{"compound": "t-phase ZrO₂ (space group P42/nmc) with 6.25 cation% Ce", "system": "polar-phase (001) in-plane lattice, ε_∥ = 0%, this phase in its lowest-energy epitaxial orientation, single quasirandom Zr₃₀Ce₂O₆₄ supercell", "method": "r2SCAN+rVV10", "crystal volume per cation-sublattice site [Å^3]": 34.30, "σ_in-plane, mean (+ tensile, − compressive) [GPa]": 1.5}
{"compound": "polar orthorhombic ZrO₂ (space group 29) with cation-site Mg at 3.12% and compensating O vacancies on 1.56% of the O sublattice", "system": "(001) film, ε_xx = ε_yy = -3%, single SQS cell (Zr₃₁MgO₆₃)", "method": "r2SCAN+rVV10", "crystal volume per cation-sublattice site [Å^3]": 32.55, "average anion off-centring along the polar direction, relative to the fluorite sites [Å]": 0.299, "σ_in-plane, mean (+ tensile, − compressive) [GPa]": -14.6}
{"compound": "polar orthorhombic ZrO₂ (space group 29) with cation-site Cd at 6.25% and compensating O vacancies on 3.12% of the O sublattice", "system": "zero stress, single Zr₃₀Cd₂O₆₂ SQS, homogeneous polarization switching via the tetragonal phase", "method": "r2SCAN+rVV10", "V_TS per cation [Å^3]": 34.18, "calculated band gap (at the transition state) [eV]": 3.8}
{"compound": "Hf₀.₅Zr₀.₅O₂ in the polar orthorhombic Pca2_1 structure with La replacing 6.25% and Ge replacing 3.12% of the cations, charge-balanced by vacancies on 1.56% of the O sites", "system": "zero stress, single Zr₁₅Hf₁₄La₂GeO₆₃ SQS, homogeneous polarization switching via the tetragonal phase", "method": "r2SCAN+rVV10", "remark": "includes an atom's hop to another site", "V_TS per cation [Å^3]": 34.24, "calculated band gap (at the transition state) [eV]": 4.1}
{"compound": "polar orthorhombic (Pca21) HfO2", "system": "(011) film at -1% biaxial strain, uniform polarization reversal with the polar and spacer layers swapping roles", "method": "r2SCAN+rVV10", "V_TS per cation [Å^3]": 32.91, "calculated band gap (at the transition state) [eV]": 5.3}
{"compound": "AlN in the NaCl (B1) structure containing 4.17% chromium on the metal sites", "system": "fully relaxed Al₄₆Cr₂N₄₈ supercell, one special quasi-random structure", "method": "r2SCAN+rVV10", "crystal volume per cation-sublattice site [Å^3]": 16.49, "M_tot per cell (spin only, FM start) [μB]": 6}
{"compound": "Ta/N co-substituted polar orthorhombic Hf₀.₅Zr₀.₅O₂, Ta at 6.25% of the cation sublattice and N at 3.12% of the anion sublattice", "system": "mechanically free, single SQS configuration Hf₁₅Zr₁₅Ta₂O₆₂N₂, uniform polarization flip, spacer layers turn polar and polar layers turn into spacers", "method": "r2SCAN+rVV10", "remark": "another path to the same state is lower", "V_TS per cation [Å^3]": 35.56, "calculated band gap (at the transition state) [eV]": 4.2}
{"compound": "wurtzite AlN with Sc on 27.1% of the cation sites", "system": "(0001) film at -1% biaxial strain, one quasi-random Al35Sc13N48 cell", "method": "r2SCAN+rVV10", "crystal volume per cation-sublattice site [Å^3]": 22.38, "axial ratio": 1.583, "average internal parameter u": 0.3864, "σ_in-plane, mean (+ tensile, − compressive) [GPa]": -3.5}